low-cristobalite SiO2 (101) facet terminated by single silanols at 4.9/nm², O atom (in a molecule with no bond to the surface; bonded to C; accepting 2 H bonds from O) of intact adsorbed tBuCOOH, coverage 0.61 × 10¹⁴ cm⁻² by PBEsol ΔSCF on r2SCAN+rVV10 geometries (remark: its lab check passed, but had no case like this) → EB(O 1s) (adsorbate-free surface E_vac = 0, calibrated to one experimental line) 538.05 eV, ΔBE(O 1s) vs. the substrate peak 0.11 eV
clean α-Al2O3(0001) slab, surface O atom (bonded to H and 3 Al; donating an H bond to O; 0.1 Å below the adsorbate-free surface's top heavy atom) beside reacted CF3COOH (split into C2F3O2 (on Al) and H (on O)), coverage 0.73 × 10¹⁴ cm⁻² by HSE06 ΔSCF on r2SCAN+rVV10 geometries (remark: its lab check passed, but had no case like this; other products may be lower) → EB(O 1s) (adsorbate-free surface E_vac = 0, calibrated to one experimental line) 537.50 eV, ΔBE(O 1s) vs. the substrate peak 2.27 eV
HfO2(-111) (monoclinic, hydroxylated, 2.3 terminal OH nm⁻² + 2.3 bridging OH nm⁻²), surface O atom (bonded to O and 3 Hf; 2.2 Å below the adsorbate-free surface's top heavy atom; one of 2 alike) beside reacted ClF3 (split into ClF2 (on Hf) and F (on Hf)), coverage 0.76 × 10¹⁴ cm⁻² by PBEsol ΔSCF on r2SCAN+rVV10 geometries (remark: its lab check passed, but had no case like this; other products may be lower; less sure, as electrons probably drifted into a level that the hole pulls down) → EB(O 1s) (adsorbate-free surface E_vac = 0, calibrated to one experimental line) 537.55 eV, ΔBE(O 1s) vs. the substrate peak 2.20 eV